Formula & Space group & System & Theory & Remark & E$_{b}$(solute–vacancy), with E$_{b}$ > 0 for attraction [eV] \\
\hline
TiSi & Pnma & Ta migration by the vacancy mechanism, on Ti's site, paired with a vacancy of Ti, axes b < c < a & optB86b-vdW on r2SCAN geometries & not checked against measurements & 0.11 \\
VN & P$\bar{6}$m2 & Ni diffusion by exchange with a vacancy, occupying the V lattice site, associated with a missing V atom & DFT (r2SCAN) & not checked against measurements & 0.42 \\
Mo$_{2}$C & Pbcn & Nb diffusion by exchange with a vacancy, Mo-site substitution plus Mo vacancy, a < c < b cell convention & PBEsol on r2SCAN geometries & not checked against measurements & 0.02 \\
TaN & P$\bar{6}$2m & Ge diffusion by exchange with a vacancy, occupying the Ta lattice site, associated with a missing Ta atom & PBEsol on r2SCAN geometries & not checked against measurements; may not be converged with the cell's size; a structure wasn't relaxed in its final electronic state & -0.33 \\